DFT results

When a neutral missing scandium atom (V_Sc) (site 3 of 6) in MgSc3N (space group P1, #1) (30-atom supercell, referenced to the pure elements) is calculated with WC (remark: doubtful: it includes the strain energy of another functional's geometry), the formation energy is 1.63 eV.
When a neutral molybdenum-on-hafnium antisite defect (Mo_Hf) in HfTiMoSi6 (space group P2, #3) (36-atom supercell, referenced to the pure elements) is calculated with MACE-MPA-0 (machine-learned potential), the formation energy is -0.29 eV.
We ran PBEsol on a neutral missing platinum atom (V_Pt) (site 2 of 4) in Ti2PtNiGe2 (space group Pm, #6) (48-atom supercell, referenced to the pure elements) and found that its formation energy is 2.76 eV.
When a neutral Bi vacancy in Ca2BiO4 (space group Fd-3m) (56-atom cell, from the pure elements) is calculated with PBEsol+D3(BJ) (remark: doubtful: it includes the strain energy of another functional's geometry), the formation energy is 6.95 eV.
When a neutral magnesium-on-copper antisite defect (Mg_Cu) in MgScCu2Ga2 (space group P-3m1, #164) (36-atom supercell, referenced to the pure elements) is calculated with HSE06 (remark: doubtful: it includes the strain energy of another functional's geometry), the formation energy is 0.67 eV.
When a neutral tungsten-on-molybdenum antisite defect (W_Mo) in W2MoN3 (space group C2, #5) (36-atom supercell, referenced to the pure elements) is calculated with BEEF-vdW (remark: doubtful: it includes the strain energy of another functional's geometry), the formation energy is 0.60 eV.
When a neutral Co vacancy (site 2 of 2) in Sc5Co2Au (space group Fmmm) (32-atom cell, from the pure elements) is calculated with GAM (remark: doubtful: it includes the strain energy of another functional's geometry), the formation energy is 0.72 eV.
When a neutral missing nickel atom (V_Ni) (12-fold site) in Ni5InTe (space group P4/mmm, #123) (28-atom supercell, referenced to the pure elements) is calculated with TM (remark: doubtful: it includes the strain energy of another functional's geometry), the formation energy is 1.04 eV.
We ran LDA on a neutral missing chlorine atom (V_Cl) (site 2 of 3) in TiN3Cl3 (space group P-1, #2) (28-atom supercell, referenced to the pure elements) (remark: doubtful: it includes the strain energy of another functional's geometry) and found that its formation energy is 2.95 eV.
When a neutral C-on-S antisite in Nb4SnC2S (space group P-6m2) (32-atom cell, from the pure elements) is calculated with HSE06 (remark: doubtful: it includes the strain energy of another functional's geometry), the formation energy is 2.10 eV.
When a neutral missing tin atom (V_Sn) (next to 2 Si and 2 Sn) in Sn3Ge8Si (space group Pmm2, #25) (24-atom supercell, referenced to the pure elements) is calculated with PET-OMAD-S (machine-learned potential), the formation energy is 1.55 eV.
We ran BEEF-vdW on a neutral rhodium-on-platinum antisite defect (Rh_Pt) in Rh2Pt (space group Pnma, #62) (24-atom supercell, Rh-rich conditions) (remark: doubtful: it includes the strain energy of another functional's geometry) and found that its formation energy is -0.06 eV.
We ran r2SCAN on a neutral niobium-on-molybdenum antisite defect (Nb_Mo) (site 1 of 5) in Nb3Mo5CN7 (space group Pm, #6) (32-atom supercell, referenced to the pure elements) and found that its formation energy is -1.46 eV.
When a neutral missing scandium atom (V_Sc) in Sc2ZrCoCu2Al3 (space group Amm2, #38) (36-atom supercell, referenced to the pure elements) is calculated with PBEsol, the formation energy is 3.52 eV.
We ran r2SCAN on a neutral sulfur-on-silicon antisite defect (S_Si) in a sheet of SiS (48-atom supercell, Si-rich conditions) and found that its formation energy is 3.71 eV.
When a neutral missing niobium atom (V_Nb) in ZrNbAl4 (space group F-43m, #216) (24-atom supercell, referenced to the pure elements) is calculated with PBEsol, the formation energy is 2.80 eV.